First-principles data

When Hf7O8N4 [P1] is calculated with r²SCAN+rVV10, the computed band gap is 3.71 eV.